Computed values

| compound | system | method | remark | oxygen-17 quadrupolar coupling C_Q [MHz] |
|---|---|---|---|---|
| amorphous indium gallium oxide with an atomic In:Ga ratio of 2:1 | O atom (bonded to 3 In and 1 Ga; 3.10 Å from the defect) at interstitial H (charge +1; as a hydroxyl; nearest metals In at 2.5 Å, In at 2.5 Å, In at 2.8 Å, In at 3.0 Å and In at 3.1 Å) | HSE06 on r2SCAN geometries | such values missed their lab check; a learned potential made the glass; the sign means little, as η is near 1 | 2.92 |
| amorphous In-Ga oxide (In:Ga = 1:5) | O atom (bonded to 3 Ga; 2.48 Å from the defect) at an O vacancy (charge +2; the missing O was bonded to 3 Ga; nearest metals Ga at 1.7 Å, Ga at 2.1 Å, Ga at 2.2 Å, Ga at 2.5 Å and Ga at 3.3 Å) | HSE06 on r2SCAN geometries | such values missed their lab check; a learned potential made the glass | 4.06 |